At the optB88-vdW level, NaCl-type calcium selenide shows an atomic volume of 26.2 Å³ per atom.
At the r2SCAN meta-GGA level, rhombohedral V2IrC (R3m) (+1% [11-20] uniaxial strain) shows a mean transverse normal strain of -0.240 %.
According to DFT (PBEsol), tetragonal germanium carbide (GeC) (P4_2/mnm) has a lowest optical phonon frequency at Γ (imaginary shown as negative) of 74.31 cm-1, a directionally averaged lattice thermal conductivity κL at 300 K of 208.5 W m-1 K-1, a κL (⊥ c, 300 K) of 182.2 W m-1 K-1, a lattice contribution to the c-axis thermal conductivity at 300 K of 261.0 W m-1 K-1 and a directionally averaged lattice thermal conductivity at 300 K without isotope scattering of 312.1 W m-1 K-1.
At the PET-OMAD-S (machine-learned potential) level, alpha-germanium telluride (+2.25% shear, axes [0001] and [1-100]) shows a lowest optical phonon frequency at Γ (imaginary shown as negative) of 70.61 cm-1.
At the PET-OMAD-S (machine-learned potential) level, Mg3HgSe4 (P-43m) shows a G_Hill of 12.22 GPa, a modulus of elasticity (Hill average) of 33.73 GPa, an elastic tensor component C11 of 55.72 GPa, an elastic tensor component C12 of 42.14 GPa, an elastic tensor component C44 of 18.11 GPa and a ν (Hill average) of 0.380.
According to HSE06 hybrid DFT, In5P2As3 (Cm) (at 6 GPa) has a lattice parameter a of 13.76 Å, a lattice constant b of 4.150 Å, a length of lattice vector c of 10.16 Å, a theoretical density of 5.667 g/cm³, a ⟨dNN⟩ of 2.516 Å and a smallest first-neighbour distance of indium of 2.493 Å.
According to r2SCAN meta-GGA, tetragonal MgMn2Au3 (P4/mmm) (remark: not the ground state) has a formation enthalpy of -0.41 eV per atom.
According to r2SCAN meta-GGA, orthorhombic ordered Al0.25Sc0.25In0.5N (Cmmm) has a formation enthalpy of -0.72 eV per atom.
According to vdW-DF2, cubic HgNi (Pm-3m) has an average DOS within approximately ±0.2 eV of the Fermi level of 0.732 states/eV per atom and an avg. Fermi velocity vF of 4.750 10⁵ m/s.
At the MS0 level, rhombohedral ordered GaP0.6Sb0.4 (R3m) shows an atomic volume of 23.5 Å³ per atom.
According to DFT (PBEsol), PtCoNi2Si2 (P4mm) (remark: without LO-TO splitting) has a maximum zone-center phonon frequency (no LO-TO splitting) of 488 cm-1.
According to TM, tetragonal ZrCo2BSi (I4mm) has an average DOS within approximately ±0.2 eV of the Fermi level of 0.495 states/eV per atom.